Computed values

A surface Ti atom (bonded to 5 N, and to O of the adsorbate; 0.5 Å above the adsorbate-free surface's top heavy atom) beside adsorbed atomic O on clean TiN(100) (areal coverage of 0.86 per square nanometer) was studied in PBEsol ΔSCF on r2SCAN+rVV10 geometries (remark: its lab check passed, but had no case like this; a bond of the surface opens), where its ΔBE(Ti 2p3/2) vs. the substrate peak equals 0.22 eV. Within PBEsol ΔSCF on r2SCAN+rVV10 geometries, a surface Ti atom (bonded to 8 Si, and to S of the adsorbate; level with the adsorbate-free surface's top heavy atom) beside intact adsorbed EtSH on TiSi₂(001) (Strukturbericht C54, clean surface) (areal coverage of 0.64 per square nanometer) (remark: its lab check passed, but had no case like this; the thin slab distorts; the surface is metastable, as it has a lower form) is found to have a ΔBE(Ti 2p3/2) vs. the substrate peak of 0.47 eV.